Simulation summary

formula & symmetry & system & functional & remark & Debye temperature derived from elastic moduli [K] \\
\hline
PtRuNi2Ge4 & Pm, no. 6 & - & PET-OMat-S (machine-learned potential) & - & 298.9 \\
Pt2NiPdGe4 & Pm, no. 6 & periodic 1/1 multilayer & PET-OMat-S (machine-learned potential) & - & 270.9 \\
Mo6AlIr & Pm-3, no. 200 & periodic 1/1 multilayer & PET-MAD-S 1.6 (machine-learned potential) & - & 437.8 \\
Ni3Sn2BiSb & Cm, no. 8 & periodic 1/1 multilayer & PET-OMat-S (machine-learned potential) & - & 248.9 \\
Fe2MnCoB4 & Pm, no. 6 & periodic 1/1 multilayer & PET-OMat-S (machine-learned potential) & - & 758.2 \\
In4Ga2Sb3As3 & Pmn21, no. 31 & periodic 2/2 multilayer & PET-OMat-S (machine-learned potential) & - & 223.9 \\
ZrScRu6C2 & P4/mmm, no. 123 & periodic 1/1 multilayer & PBE & - & 562.9 \\
Zn4S2SeTe & Pm, no. 6 & - & PBE & - & 278.7 \\
CuAu-ordered Ga2SbAs & P-4m2 & 1 + 1 superlattice & PBE & doubtful: the k-mesh, or the interpolation on it, may be too coarse & 268.5 \\
Zr4S4SeTe3 & Cm, no. 8 & - & SevenNet-0 (machine-learned potential) & - & 170.5 \\
Ba2Cd2BiAsF2 & P21/m & 2 + 2 superlattice & PBE & - & 191.4 \\
CoNiSi2Ge2 & R3m & 2 + 2 superlattice & MACE-MPA-0 (machine-learned potential) & - & 389.7 \\